{"formula": "the reaction MoBr4* → MoBr3* + Br* on Si-terminated tetragonal MoSi2(112) precovered with 6.5 Br per nm²", "case": "1.24 nm² cell", "xc": "rev-vdW-DF2", "remark": "the layer has a lower arrangement that the search missed; the saddle has no imaginary mode on a rigid slab; the surface itself rearranges; the layer rearranges into a higher form than its reference, and a lower one may exist; getting through the layer probably has a higher barrier", "d(Mo–Br) at the transition state for the bond being cleaved [Å]": 2.99, "total net Bader charge of the adsorbed species in the TS geometry [e]": -0.82, "zero-point energy contribution to the forward activation barrier [eV]": 0.01}
{"formula": "reaction MoO2Br2* + Si* → MoO2Br* + SiBr* on Si-terminated Mo3Si(110) precovered with 11.8 O per nm²", "case": "1.35 nm² surface supercell", "xc": "rev-vdW-DF2", "remark": "the layer has a lower arrangement that the search missed; the surface itself rearranges; the layer rearranges into a higher form than its reference, and a lower one may exist; the barrier may be too low, as DFT didn't follow the whole path; DFT didn't follow the whole path", "d(Mo–Br) at the transition state for the bond being cleaved [Å]": 3.22, "transition-state Br–Si distance for the bond being formed [Å]": 2.34, "abs(ν_imag) at the TS, rigid slab [cm⁻¹]": 33, "total net Bader charge of the adsorbed species in the TS geometry [e]": -0.72, "zero-point energy contribution to the forward activation barrier [eV]": -0.02}